DFT results

amorphous Si₅₂N₅₆H₁₆ (a model of Si-rich SiN:H at 13 at.% H concentration), reaction Si-H + HF → Si-F + H2 of one molecule with one Si-H bond, at one 1.48 Å bond picked as typical, with the attacked Si bonded to 1 H, 2 N and 1 Si, and the leaving H to 1 Si by transition-state theory on r²SCAN+rVV10 (remark: not checked against measurements; the glass is a bond-switching model; no tunnelling or back reaction) -> log10 of the prefactor in s⁻¹ (including the zero-point term, 25 °C) 13.6, log10 of the rate constant in s⁻¹ (once the molecule is beside the bond, 400 °C) -2.4, log10 of the rate per bond in s⁻¹ (in equilibrium with the gas at 1 bar, 400 °C) -3.7, log10 of the prefactor in s⁻¹ (including the zero-point term, 400 °C) 13.1, log10 of the rate constant in s⁻¹ (once the molecule is beside the bond, 900 °C) 4.1, log10 of the rate per bond in s⁻¹ (in equilibrium with the gas at 1 bar, 900 °C) 0.4
an N vacancy near the interface of Al2O3 on GaN(0001), 6.2 Å into the GaN from interface 2, the N face, (000-1), of GaN against Al2O3, at a site bonded to 4 Ga by TASK (remark: one site in one model; the same calculation in HSE06 missed its lab check) -> effective correlation energy U (charge +2) -0.16 eV, effective correlation energy U (charge +1) 2.82 eV, effective correlation energy U (charge 0) 0.09 eV
amorphous InGaZnO4 of low density (5.24 g/cm³), In atom (bonded to 6 O; 3.85 Å from the defect) at an O vacancy holding one H (charge -1; as H on metal; the missing O was bonded to 2 In, 1 Ga and 1 Zn; nearest metals Zn at 1.8 Å, Ga at 1.9 Å, In at 2.0 Å, In at 2.6 Å and In at 3.8 Å) by HSE06 on r²SCAN geometries (remark: such values missed their lab check, which had only other elements; a learned potential made the glass; it may ionize in a larger cell; metals trap two of the electrons, and in HSE06 such forms are almost never as stable as charge +1) -> quadrupole coupling C_Q of ¹¹⁵In -181 MHz
Ge-Si bond-breaking step in wet etching of SiGe (modeled by the GeH(SiH₃)F-SiH₃ cluster) by liquid water, associative route in pure H₂O, 3 explicit waters in addition to the reactants by ωB97M-V/SMD//B3LYP-D4 (remark: this method missed its lab check; no saddle was found, so a constrained structure stands in for it) -> Gibbs energy of the first transition state relative to the separated reactants (Ge-O forms, 25 °C) 24.0 kJ/mol
pristine Co(0001), reaction aniline → C6H6N* + H* (by C-H scission), A = 0.84 nm², P = 10 Pa by transition-state theory on optB88-vdW//r²SCAN+rVV10 (remark: r2SCAN+rVV10 missed its lab check on sticking probabilities; assumes that the H is carried off; with estimated vibrations) -> log10 of the net rate per site in s⁻¹, ignoring competing reactions (150 °C) 3.1, log10 of the net rate per site in s⁻¹, ignoring competing reactions (250 °C) 4.3, log10 of the net rate per site in s⁻¹, ignoring competing reactions (350 °C) 4.3, log10 of the net rate per site in s⁻¹, ignoring competing reactions (450 °C) 4.0
amorphous HfO₂ film surface with an areal OH density of 6.7/nm², reaction OH* + aniline → NHPh* + H2O, supercell area of 1.19 nm² by r²SCAN+rVV10 (remark: one patch of a glass that a learned potential made) -> H-O distance at the transition state (a bond that the reaction forms) 1.11 Å, Hf-N distance at the transition state (a bond that the reaction forms) 2.28 Å, N-H distance at the transition state (a bond that the reaction breaks) 1.44 Å, Hf-O distance at the transition state (a bond that the reaction breaks) 2.40 Å, lower bound on the transition state's imaginary frequency 339 cm-1, zero-point correction to the transition-state energy (relative to the separated reactants) -0.07 eV
Pd in place of one Al atom 2.1 Å below the Al/Ni-terminated NiAl(110) surface by rev-vdW-DF2 (remark: this method missed its lab check on pure metals) -> substitution energy (Pd taken from solid Pd, Al returned to solid Al) 1.00 eV, segregation energy (from the like site 4.2 Å deep, negative if this site is favored) 0.21 eV
amorphous SiO₂ film surface with an areal OH density of 4.1/nm², reaction O-H* + SiMe2(nBu)(NMe2) → O-SiMe2(nBu)* + HNMe2 (SiMe2(nBu)(NMe2) = butyl(dimethylamino)dimethylsilane), A = 1.45 nm², P = 10 Pa by transition-state theory on HSE06-D3(BJ)//r²SCAN+rVV10 (remark: r2SCAN+rVV10 missed its lab check on sticking probabilities; one patch of a glass that a learned potential made; the slab has a lower form; with estimated vibrations) -> Arrhenius activation energy of the reaction from the adsorbed state (250 °C) 0.74 eV, log10 of the rate constant of the reaction from the adsorbed state in s⁻¹ (250 °C) 4.7, log10 of the reverse rate constant in s⁻¹ (250 °C) 5.5, log10 of the reaction probability per collision (250 °C) -3.1